* a-InGaZnO4 at a low density of 5.24 g/cm³, Ga atom (bonded to 4 O; 3.60 Å from the defect) at interstitial H (charge -1; as H on metal; nearest metals Zn at 1.7 Å, Zn at 1.8 Å, Zn at 2.9 Å, In at 3.0 Å and Ga at 3.6 Å): r2SCAN (remark: such values missed their lab check; a learned potential made the glass; usually not the lowest form at this charge; includes a lasting rearrangement of the glass) ⁷¹Ga quadrupole coupling constant (C_Q) 7.0 MHz, electric-field-gradient (EFG) asymmetry η 0.47